DFT results

Compound, System, Method, Remark, Result
"Au_n (n = 2) on O-precovered Mo(110) (½ ML O in threefold hollows, 2×1 periodicity)", unreacted with the surface, r2SCAN+rVV10, this method missed its lab check, ΔE(upright or heaped − flat-lying) 1.48 eV
H loss from SiH2I2* to give SiHI2* and H* on the Si-terminated (112) facet of tetragonal-phase MoSi2 already carrying 14.5 F adatoms per nm², 1.24 nm² cell, rev-vdW-DF2, "the layer has a lower arrangement that the search missed; the surface itself rearranges; the layer rearranges into a higher form than its reference, and a lower one may exist; may include a further rebuilding of the surface", "breaking Si-H bond distance at the TS 1.98 Å; abs(ν_imag) at the TS, rigid slab 733 1/cm; Bader charge on the adsorbate in the transition state (net) -0.10 e; ΔE_ZPE‡ for the forward reaction -0.07 eV"
amorphous WO3, "reaction W-O + H2O → W-OH + H-O of one molecule with one W-O bond, at one 1.83 Å bond picked as typical, with the attacked W bonded to 6 O, and the leaving O to 2 W at an angle of 112° to the bond", r2SCAN on r2SCAN+rVV10 geometries, "the same calculation in r2SCAN+rVV10 missed its lab check on reaction energies; a learned potential made the glass; its cells are open ones, with large voids; the search is unsure in glasses with a metal; the attacked bond doesn't fully break", E(product) − E(empty glass) − E(free molecule) 0.08 eV
"WSi2(112) surface reaction WOF* → WF* + O* (tetragonal structure, Si-terminated slab, 9.6 at./nm² of preadsorbed O)", 1.24 nm² cell, rev-vdW-DF2, "this method puts whole depositions too far uphill; the surface itself rearranges; the layer rearranges into a higher form than its reference, and a lower one may exist; the layer rearranges into a lower form than its reference; an adsorbed state may be short-lived; the layer has a lower arrangement that the search missed; the search may have missed a lower arrangement of the layer; may include a further rebuilding of the surface", "reaction energy E_rxn, non-interacting separate adsorbates -0.03 eV"